Task: estimate the HSE06-D3(BJ)//r2SCAN+rVV10 with a CCSD(T) cluster correction result for the reaction SiH3(g) + Cl* → SiH3Cl(g) (abstraction by a radical) at a surface Ge atom next to Ge on Cl/Si(001)-(2×1) (slab model with a 2.36 nm² lateral cell) (remark: not checked against measurements).
Answer: adsorption energy prior to reaction, negative for binding -0.13 eV, reaction energy with both reactants and products at infinite separation -1.08 eV, reaction energy to the adsorbed product state, referenced to the separated reactants, before desorption -1.38 eV and desorption energy of the gas-phase product 0.30 eV

Task: estimate the r2SCAN+rVV10 result for the reaction O-Hf(OiPr)3* + H2O → O-Hf(OH)(OiPr)2* + iPrOH (co-reactant's ligand exchange; following O-H* + Hf(OiPr)4 → O-Hf(OiPr)3* + iPrOH; the grafted Hf is bonded to one O and one OH of the surface) on hydroxylated (101) surface of α-cristobalite SiO2, 4.9 OH nm⁻², all single silanols (slab model with a 1.63 nm² lateral cell) (remark: not checked against measurements; the reference surface relaxed to a lower form).
Answer: adsorption energy prior to reaction, negative for binding -0.90 eV, reaction energy with both reactants and products at infinite separation 0.17 eV, reaction energy to the adsorbed product state, referenced to the separated reactants, before desorption -0.72 eV and desorption energy of the gas-phase product 0.89 eV

Q: What does RPBE//r2SCAN+rVV10 give for the etch step H2O2(g) → H2O (near the surface, with no covalent bond to it) + O (on the site's own Si and its neighbour Si), with the surface's Si-Si (the named bond) parted (the first reaction of H2O2 near the Si-Si chain bond of (*Si)(*SiH)SiF2; once the site has reacted with 1 HF) on H/Si(110) at a coverage of one H on every top-layer Si atom (simulation box with 1.25 nm² in-plane area) (remark: not checked against measurements)?
A: The pre-reaction adsorption energy (negative = favorable) is 0.01 eV and the product energy minus the sum of the isolated reactant energies is -4.65 eV.